Calculations on Cs2Bi2ZnSe5 (cesium bismuth zinc selenide) [#62] with r2SCAN+rVV10 yield an effective mass of electrons along the crystallographic c axis of 0.16 m0, an electron effective mass along [010] of 0.82 m0 and an electron m* (∥ a) of 23 m0.

Calculations on Co2O5P [#141] with r2SCAN+U yield a small-sphere absorption in water over the 400–700 nm range of 5.7 μm²/μm³ and a small-sphere absorption in water over the 700–1350 nm range of 17 μm²/μm³.

Calculations on BaPdAuSn2 intermetallic [#129] with r2SCAN yield a lightness in the CIE L*a*b* color space of 78, a CIELAB a* (+ red, − green) of 5, a CIELAB b* of 12 and a chroma C* of 13.

With r2SCAN, we obtain for Ba2LaRhO6 (barium lanthanum rhodium oxide) [#225] a 11 component of the elastic stiffness tensor in Voigt notation of 259 GPa, a 12 component of the elastic stiffness tensor in Voigt notation of 70.3 GPa and a 44 component of the elastic stiffness tensor in Voigt notation of 29.8 GPa.

With r2SCAN+U, we obtain for Fr2MnF5 (francium manganese fluoride) [#123] an E_f of -3.0 eV per atom.

Calculations on copper selenate [#15] with r2SCAN+U yield a calculated band gap Eg of 2.2 eV.

Calculations on YBiTe3 (yttrium bismuth telluride) [#160] with r2SCAN+rVV10 yield an electron band mass of 0.82 m0.

Calculations on Rh3IrPt4 [C2/m] with r2SCAN yield a lightness in the CIE L*a*b* color space of 92, a CIELAB a* (+ red, − green) of 0.00, a CIELAB b* of 3 and a chroma C* of 3.

Calculations on CsMnInTe3 [C2/c] with r2SCAN+rVV10 yield an avg. Bader charge (Cs) of 0.80 e, an avg. Bader charge (Mn) of 0.95 e, an avg. Bader charge (In) of 0.83 e and an avg. Bader charge (Te) of -0.86 e.

With r2SCAN, we obtain for ScInSn intermetallic [#14] a calculated band-gap energy (incl. SOC) of 0.00 eV.

With r2SCAN, we obtain for La3Mg4Pd4 intermetallic [#71] a width of the photon-energy range with hyperbolic dispersion of 0.00 eV and a mean imaginary part of the interband dielectric function from 800 to 2500 nm of 46.

Calculations on Na2PuSbSe4 [#10] with r2SCAN+rVV10 yield a net spin moment of 0.6 μB per atom.

With r2SCAN, we obtain for Sc2CoIr intermetallic [#123] a magnetic moment at the Sc site of -0.22 Bohr magnetons and a magnetic moment at the Co site of 1.24 Bohr magnetons.

With r2SCAN, we obtain for TiCu3Zn intermetallic [#63] a titanium 3d density of states at the Fermi energy per eV per titanium atom of 0.80, a copper 3d density of states at the Fermi energy per eV per copper atom of 0.066 and a zinc 3d density of states at the Fermi energy per eV per zinc atom of 0.008.

With r2SCAN+U, we obtain for Li3Ni2OsO6 (lithium nickel osmium oxide) [#12] a calculated band gap Eg of 1.4 eV.

Calculations on Ni6Co3S8 (nickel cobalt sulfide) [#44] with r2SCAN yield an avg. Bader charge (Ni) of 0.48 e, an avg. Bader charge (Co) of 0.67 e and an avg. Bader charge (S) of -0.62 e.

With r2SCAN, we obtain for Ni2CrS4 (nickel chromium sulfide) [#74] a maximum ρλ over the transport axes of 40.9 ×10⁻¹⁶ Ω m² and a spin polarization of the current of 68 %.

With r2SCAN+rVV10, we obtain for Na2CePuTe4 (sodium cerium plutonium telluride) [#10] an E_f of -1.5 eV per atom.

Calculations on Ag3GaAl4 intermetallic [#31] with r2SCAN yield a gallium electric field gradient (Vzz) of -3.93 ×10²¹ V/m², a quadrupole asymmetry parameter for gallium of 0.46, a magnitude of CQ(Ga) of 16.3 MHz and a highest-frequency Ga NQR line of 8.42 MHz.

With r2SCAN, we obtain for Y11Rh4Ga9 intermetallic [#65] a maximum ρλ over the transport axes of 64.2 ×10⁻¹⁶ Ω m².

With r2SCAN, we obtain for La2Zn3Ga4Sn intermetallic [#115] a small-sphere absorption in water over the 400–700 nm range of 11 μm²/μm³ and a small-sphere absorption in water over the 700–1350 nm range of 4.0 μm²/μm³.

Calculations on Li2Fe3PtO8 (lithium iron platinum oxide) [#166] with r2SCAN+U yield an electronic DOS at the Fermi energy of 0.20 per eV per atom.

Calculations on BaAgPuSe3 [Cmcm] with r2SCAN+rVV10 yield a magnitude of the spin contribution to the plutonium magnetic moment in the presence of SOC of 4.67 Bohr magnetons and a total spin magnetic moment with spin-orbit coupling of 4.86 μB per formula unit.

With r2SCAN, we obtain for Nb14MoIr intermetallic [#123] an electronic DOS at the Fermi energy of 0.95 per eV per atom.